Compound; Case; Functional; Remark; Principal ¹⁹⁵Pt hyperfine value (smallest in size) [MHz]; Principal ¹⁹⁵Pt hyperfine value (middle in size) [MHz]; Principal ¹⁹⁵Pt hyperfine value (largest in size) [MHz]; Core-polarization part of the isotropic ¹⁹⁵Pt hyperfine coupling [MHz]
α-quartz silica; Pt interstitial, charge -1, spin 1/2, about C1 symmetry, nucleus: Pt with 1 Si at 2.20 Å and 2 O at 2.34 to 2.35 Å, part of the defect and with the most spin; hybrid DFT (HSE06); "transition-metal guests' couplings missed their lab check; this charge is never the stable one; much of the isotropic part may be the PAW potential's error; the orbital term is left out, and may be large"; 14560; 14679; 14904; -426